DFT results

According to MVS, a neutral missing platinum atom (v_Pt) (next to 12 Pt) in Pt₇Sc (space group Fm3̄m) (32-atom supercell) has a N(E) within ~0.4 eV of EF of 0.892 states/eV per atom. According to PBEsol+DMFT, a (110) film of Co₅Ir₄ (~11 Å thick ({100} of the parent cubic lattice)) has a largest local d moment surviving at long times in the paramagnet of 0.801 μB, a largest instantaneous d-shell magnetic moment of 1.659 μB and a quasiparticle mass renormalization of 1.718. At the LDA level, Br₄CaTl₂ (space group C2/m) (remark: doubtful: it includes the strain energy of another functional's geometry) shows an E_form of -1.59 eV atom⁻¹. According to PET-OMAD-S (machine-learned potential), boron on the tellurium site (B_Te) in Nb₅Te₄ (space group I4/m) (substituted fraction x = 1/12) has a substitution energy E_sub of 1.00 eV. According to GGA-PBEsol, Ge substituting for Al in AlVO4 (space group F-43m) (12.5% Ge) has a calculated largest energy gap near the Fermi level of 3.254 eV and a calculated E_LUMO − E_HOMO of 0.000 eV. According to GGA-PBEsol, LaAlNb2O8 (space group P2) has an E_form of -2.98 eV atom⁻¹. At the GGA-PBEsol level, the (100) face of SnV₅ (space group Cmmm) (6.5 Å thick) shows a N(E) within ~0.2 eV of EF of 1.298 states/eV per atom. At the PET-OMAD-S (machine-learned potential) level, AgAuCaIn (space group F4̄3m) shows a lowest zone-centre optic mode frequency (negative when imaginary) of 62.33 1/cm. At the HSE level, the (100) face of Ba₂PSbSn (space group P2₁/m) (14.7 Å thick) shows an E_vac − E_VBM of 3.00 eV. At the r²SCAN level, Al₃La₂Pt₄Sn (space group P4̄m2) shows a N(E) within ~0.4 eV of EF of 0.543 states/eV per atom. At the HSE06+D3(BJ) level, Ge2SSe3 (space group Cm) shows a calculated largest energy gap near the Fermi level of 1.925 eV and a calculated E_LUMO − E_HOMO of 1.925 eV. According to GAM, Heusler Co₂GaMn has a N(E) within ~0.4 eV of EF of 0.892 states/eV per atom, a spin polarisation in the vicinity of the Fermi level of -19.30 % and a highest spin moment of any atom of 3.110 μB. Measurements on it find an ordered moment of 3 μB (L21, for Mn). At the HSE level, tin on the arsenic site (Sn_As) in AsCoCu (space group P4/nmm) (substituted fraction x = 1/8) shows a N(E) within ~0.4 eV of EF of 0.246 states/eV per atom, a spin polarisation in the vicinity of the Fermi level of 15.87 % and a highest spin moment of any atom of 1.846 μB. According to r²SCAN+SOC, the (110) face of TiW₃ (space group Fm3̄m) (4.4 Å thick) has a N(E) within ~0.2 eV of EF of 1.117 states/eV per atom. According to r²SCAN+rVV10, nickel on the platinum site (Ni_Pt) in InLaPdPt (space group P6̄m2) (substituted fraction x = 1/8) has a N(E) within ~0.4 eV of EF of 0.467 states/eV per atom. According to r²SCAN, Na₂S₄SnZn (space group I4̄2m) has a bulk modulus of 42 GPa. At the r²SCAN level, Ir₃Ru (space group P6₃/mmc) shows a cell length a of 5.452 Å, a lattice parameter c of 4.365 Å, a crystallographic density Dx of 20.03 g cm⁻³, a mean nearest-neighbour distance of 2.688 Å and a separation of the closest pair of atoms of 2.688 Å. At the r²SCAN+D3(BJ)-ATM level, C₂GaSeTi₄ (space group P6̄m2) shows an E_form of -1.07 eV atom⁻¹. According to r²SCAN, a (100) film of In₈Zn (film thickness ~10 Å, {110}-oriented with respect to the parent cubic axes, Al in place of the outermost In) has a N(E) within ~0.2 eV of EF of 0.456 states/eV per atom. At the PBEsol+D3(BJ) level, AgCuAl3 (space group I4mm) shows a N(E) within ~0.2 eV of EF of 0.338 states/eV per atom. At the HSE level, the (111) surface of Mn2Rh6B (space group Fm-3m) (17.9 Å film) shows a WF of 4.61 eV. At the MS0 level, the (010) face of AlAsGa₂Te₃ (space group Cm) (4.1 Å thick) (remark: doubtful: it includes the strain energy of another functional's geometry) shows a surface energy σ of 0.33 J/m2. At the HSE level, the (010) face of Cu₅IrZr₆ (space group Cmmm) (13.6 Å thick) (remark: doubtful: it includes the strain energy of another functional's geometry) shows a surface energy σ of 1.72 J/m2. According to GGA-PBEsol, GaMgSc₂ (space group Fm3̄m) has an average volume per atom of 19.7 Å³/atom.